First-principles data

With HSE, we obtain for Cd4Hg2S3Se3 (No. 156) (cell parameters taken from Hg2Zn4S3Se3) a calculated smallest direct gap of 1.238 eV and a hole mass (harmonic mean over directions) of 0.281 m_e.
Calculations on PInO3 (No. 62) with SevenNet-l3i5 (machine-learned potential) yield a formation energy of -1.61 eV/atom.
Calculations on LuHI2 (No. 194) (under uniaxial strain of +1.6% in the [11-20] direction) with ωB97X yield a calculated smallest direct gap of 8.543 eV.
Calculations on PrTeCl (P4/nmm) with PBEsol+SOC yield a net magnetic moment of 0.66 μB/atom.
With TPSS, we obtain for hexagonal SnTi3 a calculated band gap of 0.00 eV.
With HSE, we obtain for Cr4C3O (No. 65) (remark: doubtful: it includes the strain energy of another functional's geometry) a formation energy of -0.19 eV/atom.
With rVV10, we obtain for PtReS3Se (No. 156) (remark: doubtful: the cell is unstable against strain in DFT) an elastic constant C44 of 21.51 GPa and a Poisson's ratio (Hill average) of 0.307.
Calculations on Ni2VGe (No. 139) with OFR2 yield a net magnetic moment of 0.25 μB/atom.
With HSE, we obtain for Na2CsP (No. 59) a volume of 31.9 Å³/atom.
Calculations on Sn3Ca4O10 (No. 139) with AM05 yield a hole mass (harmonic mean over directions) of 1.155 m_e.
Calculations on Mo4Co3Ni3 (P3m1) with MACE-MPA-0 (machine-learned potential) (remark: without LO-TO splitting) yield a highest zone-center phonon frequency of 229 cm-1.
With PET-MAD-S 1.6+D3(BJ) (machine-learned potential), we obtain for Hg3PbSSe3 (No. 156) (-4.5% biaxial strain in (0001), no Poisson relaxation) an energy relative to the unstrained cell of 37.60 meV/atom and a mean in-plane stress, positive in tension of -4.771 GPa.
With HSE, we obtain for Y2SrBaO5 (No. 2) (under biaxial strain of +1.5% in the (001) plane) a calculated smallest direct gap of 4.812 eV.
Calculations on kesterite copper cadmium germanium selenide with SG4 yield a formation energy of -0.28 eV/atom.
With r²SCAN, we obtain for MoFeGaC (P-3m1) a bulk modulus of 193 GPa.
With PET-OMAD-S (machine-learned potential), we obtain for Cs3K3Bi2 (P3m1) (remark: without LO-TO splitting) a highest zone-center phonon frequency of 109 cm-1.